{"formula": "NbRuB", "sg": "P-62m", "xc": "r²SCAN", "E_f [eV atom⁻¹]": -0.58}
{"formula": "orthorhombic ScInOCl₂", "sg": "Cmcm", "xc": "r²SCAN+rVV10", "E_f [eV atom⁻¹]": -2.30}
{"formula": "tetragonal HoCuAsH", "sg": "P4/nmm", "xc": "r²SCAN", "E_f [eV atom⁻¹]": -0.86}
{"formula": "RhBe2", "sg": "Fd-3m", "xc": "r²SCAN", "E_f [eV atom⁻¹]": -0.49}
{"formula": "tetragonal SrTa₂O₂Cl₈", "sg": "P4/nnc", "xc": "r²SCAN+rVV10", "E_f [eV atom⁻¹]": -2.24}
{"formula": "Hg2Nb2O6Se", "sg": "I-42d", "xc": "r²SCAN", "E_f [eV atom⁻¹]": -1.94}
{"formula": "monoclinic MoO₂Cl₂", "sg": "Cc", "xc": "r²SCAN+D4", "E_f [eV atom⁻¹]": -1.66, "experiment": "MoO2Cl2 (phase not stated): formation enthalpy = -717.1 kJ/mol (298 K)"}
{"formula": "CsLiPdBr6", "sg": "F-43m", "xc": "r²SCAN+rVV10", "E_f [eV atom⁻¹]": -0.90}
{"formula": "rhombohedral BaSnTe₂ (barium tin telluride)", "sg": "R3̄m", "xc": "GGA-PBEsol", "E_f [eV atom⁻¹]": -0.97}
{"formula": "orthorhombic AcGaO₃ (actinium gallium oxide)", "sg": "Imma", "xc": "HSE", "E_f [eV atom⁻¹]": -2.78}
{"formula": "orthorhombic KAlF₄ (potassium aluminum fluoride)", "sg": "Cmcm", "xc": "r²SCAN", "E_f [eV atom⁻¹]": -3.65}
{"formula": "orthorhombic Mg₂IrH₃ (magnesium iridium hydride)", "sg": "Fmmm", "xc": "GGA-PBEsol", "E_f [eV atom⁻¹]": -0.42}
{"formula": "LuScSe2", "sg": "P4/mmm", "xc": "r²SCAN", "E_f [eV atom⁻¹]": -1.78}
{"formula": "hexagonal CaAuSb (calcium gold antimonide)", "sg": "P6₃mc", "xc": "r²SCAN+rVV10", "E_f [eV atom⁻¹]": -0.91}
{"formula": "tetragonal BaIr₂B₂ (barium iridium boride)", "sg": "I4/mmm", "xc": "r²SCAN+rVV10", "E_f [eV atom⁻¹]": -0.58}
{"formula": "trigonal InTiO₃ (indium titanium oxide)", "sg": "P3̄1m", "xc": "HSE", "E_f [eV atom⁻¹]": -2.47}
{"formula": "hexagonal K₂NiP (potassium nickel phosphide)", "sg": "P6̄m2", "xc": "r²SCAN", "E_f [eV atom⁻¹]": -0.36}
{"formula": "orthorhombic LiPbO(OH)", "sg": "Pmn2₁", "xc": "r²SCAN", "E_f [eV atom⁻¹]": -1.47}
{"formula": "double perovskite Sr₂CaUO₆", "xc": "r²SCAN", "E_f [eV atom⁻¹]": -3.39}
{"formula": "Ti2BSb", "sg": "P63/mmc", "xc": "r²SCAN", "E_f [eV atom⁻¹]": -0.60}
{"formula": "orthorhombic Sr₂IrAl intermetallic", "sg": "Amm2", "xc": "r²SCAN", "E_f [eV atom⁻¹]": -0.37}
{"formula": "monoclinic Li₂ThO₃ (lithium thorium oxide)", "sg": "C2/c", "xc": "r²SCAN", "E_f [eV atom⁻¹]": -2.90}
{"formula": "rhombohedral CsYS₂ (cesium yttrium sulfide)", "sg": "R3̄m", "xc": "r²SCAN", "E_f [eV atom⁻¹]": -2.14}
{"formula": "orthorhombic ordered Cs₀.₅K₀.₅PdSe₂", "sg": "C222₁", "xc": "r²SCAN+rVV10", "E_f [eV atom⁻¹]": -0.80}
{"formula": "LiScO2", "sg": "I41/amd", "xc": "r²SCAN+rVV10", "E_f [eV atom⁻¹]": -3.29}
{"formula": "monoclinic LuGaF₆ (lutetium gallium fluoride)", "sg": "P2₁/c", "xc": "r²SCAN", "E_f [eV atom⁻¹]": -3.62}
{"formula": "monoclinic Pb₂GeCl₆", "sg": "P2₁/c", "xc": "r²SCAN+rVV10", "E_f [eV atom⁻¹]": -1.27}
{"formula": "rhombohedral ordered Ba₀.₅Sr₀.₅Se₀.₅S₀.₅", "sg": "R3m", "xc": "HSE", "E_f [eV atom⁻¹]": -2.28}
{"formula": "hexagonal ScAgGe (scandium silver germanide)", "sg": "P6₃mc", "xc": "BEEF-vdW", "E_f [eV atom⁻¹]": -0.43}
{"formula": "tetragonal YZr₂H₃ (yttrium zirconium hydride)", "sg": "P4/nmm", "xc": "r²SCAN", "E_f [eV atom⁻¹]": -0.48}
{"formula": "RuO4", "sg": "I-43m", "case": "no spin", "xc": "r²SCAN+rVV10", "E_f [eV atom⁻¹]": -0.66, "experiment": "RuO4 (phase not stated): formation enthalpy = -239.3 kJ/mol, or -0.496 eV/atom"}
{"formula": "trigonal LiCrS₂ (lithium chromium sulfide)", "sg": "P3̄m1", "xc": "r²SCAN", "E_f [eV atom⁻¹]": -1.30}